gas-phase reaction InMe2(iPr) → InMe2 + iPr by CCSD(T)//PBE0-D3(BJ) (remark: not checked against measurements) -> bond dissociation enthalpy at 298 K 230.1 kJ/mol
the gas-phase reaction Bi(NMe2) → Bi + NMe2 by r²SCAN-D4//PBE0-D3(BJ) (remark: not checked against measurements; a ground state's spin is unsure) -> bond dissociation enthalpy at 298 K 131.8 kJ/mol
gas-phase reaction ZnMeF → ZnF + Me by CCSD(T)//PBE0-D3(BJ) (remark: the same calculation in ωB97M-V missed its lab check) -> bond dissociation enthalpy at 298 K 330.9 kJ/mol
gas-phase reaction La(NCO)3 → La(NCO)2 + NCO by ωB97M-V//PBE0-D3(BJ) (remark: not checked against measurements) -> bond dissociation enthalpy at 298 K 511.4 kJ/mol, Gibbs energy of reaction at 298 K and 1 bar 464 kJ/mol, Gibbs energy of reaction at 500 K and 1 bar 429 kJ/mol, Gibbs energy of reaction at 700 K and 1 bar 395 kJ/mol
the gas-phase reaction BCl2(NH2) → BCl2 + NH2 by ωB97M(2)//PBE0-D3(BJ) (remark: not checked against measurements) -> bond dissociation enthalpy at 298 K 572.4 kJ/mol
gas-phase reaction Ga(NMe2) → Ga + NMe2 by ωB97M(2)//PBE0-D3(BJ) (remark: not checked against measurements) -> bond dissociation enthalpy at 298 K 310.4 kJ/mol
gas-phase reaction YCp3(thf) → YCp3 + THF, thf: tetrahydrofuran by PBE0-D3(BJ) (remark: not checked against measurements) -> bond dissociation enthalpy at 298 K 57.3 kJ/mol, reaction entropy at 298 K and 1 bar 170 J/(mol K)
gas-phase reaction Sn(acac)2 → Sn(acac) + acac, acac: acetylacetonato by ωB97M-V//PBE0-D3(BJ) (remark: not checked against measurements) -> bond dissociation enthalpy at 298 K 351.5 kJ/mol, Gibbs energy of reaction at 298 K and 1 bar 288 kJ/mol, Gibbs energy of reaction at 500 K and 1 bar 244 kJ/mol, Gibbs energy of reaction at 700 K and 1 bar 201 kJ/mol